| formula | space group | case | theory | remark | defect formation energy of dissolved Al, chemical potentials set by bulk Al and N₂ [eV] |
|---|---|---|---|---|---|
| ZrN (zirconium nitride) | Fm3̄m | substitutional Al on the N site | optB86b-vdW on r²SCAN geometries | not checked against measurements | 8.05 |